Computed values

formula; case; functional; remark; relative energy ΔE of the reactant complex (free gas + empty glass = 0) [eV]
a-SiCN:H with 39 at.% H (modeled as Si36N22C28H54); reaction Si-C + H2O → Si-OH + H-C of one molecule with one Si-C bond, at one 1.91 Å Si–C bond selected for a low transition-state energy, attacked Si coordinated by 1 N and 3 C, leaving C by 4 Si at 99°, 102° and 108° to that bond; r²SCAN+rVV10; "not checked against measurements; the glass is a bond-switching model"; -0.23